B1 BeO (stress-free, space group Fm-3m) was studied in r2SCAN+rVV10 (remark: not checked against measurements; the rock-salt cell is probably only metastable; the structure is a saddle, not a minimum), where its average bond length d<sub>av</sub> of Be equals 1.810 Å, its shortest bond distance involving beryllium equals 1.810 Å, its effective coordination number of Be equals 6, its maximum atomic displacement of Be relative to its ideal position equals 0.00 Å and its maximum atomic displacement of O relative to its ideal position equals 0.00 Å.
Within r2SCAN+rVV10, a rock-salt MgO supercell with 4 of its 16 Mg atoms replaced by Be (single SQS, (001) film coherently strained to VN, space group P1) (remark: not checked against measurements) is found to have an average bond length d<sub>av</sub> of Be of 1.591 Å, a shortest bond distance involving beryllium of 1.541 Å, an effective coordination number of Be of 2.9, a maximum atomic displacement of Be relative to its ideal position of 0.92 Å, an average bond length d<sub>av</sub> of Mg of 2.065 Å and a shortest bond distance involving magnesium of 1.952 Å.